distrontium iridium tetroxide (Sr₂IrO₄) [I4/mmm] | r2SCAN | formation energy: -2.17 eV per atom
V₂NbCo₃ [P4/mmm] | SevenNet-0 (machine-learned potential) (remark: doubtful: it relaxed to a cell whose proportions differ from the given one's by over 8%) | formation energy: -0.08 eV per atom
HfZrTiSnS8 [P2/m] | r2SCAN+rVV10 | formation energy: -1.43 eV per atom
BaSrSn4 [P2/m] | LDA (remark: doubtful: it includes the strain energy of another functional's geometry) | formation energy: -0.61 eV per atom
HgGe2O5 [P-1] | BLYP+D3(BJ) (remark: doubtful: it includes the strain energy of another functional's geometry) | formation energy: -1.29 eV per atom
CdBe₃Se₂Te₂ [R3m] | PBEsol | formation energy: -0.48 eV per atom
GeSn₂S₄Se₂ [C2/m] | PET-MAD-S 1.6+D3(BJ) (machine-learned potential) | formation energy: -0.45 eV per atom
Cd₃Zn₃SeTe₅ [P3m1] | r2SCAN+rVV10 (remark: doubtful: it includes the strain energy of another functional's geometry) | formation energy: -0.52 eV per atom
RuCo₂GeSi₂ [Amm2] | r2SCAN | formation energy: -0.24 eV per atom
C5Ge4Si7 [Pm] | N12 (remark: doubtful: it includes the strain energy of another functional's geometry) | formation energy: 0.50 eV per atom
La₃S₄ [R3̄m] | PET-MAD-S 1.6 (machine-learned potential) (remark: doubtful: it includes the strain energy of another functional's geometry) | formation energy: -2.39 eV per atom [measured: La3S4 (I-43d): formation enthalpy = -401 kcal/mol (298 K)]
InLaPd₂ [R3̄m] | HSE06 (remark: doubtful: it includes the strain energy of another functional's geometry) | formation energy: -0.97 eV per atom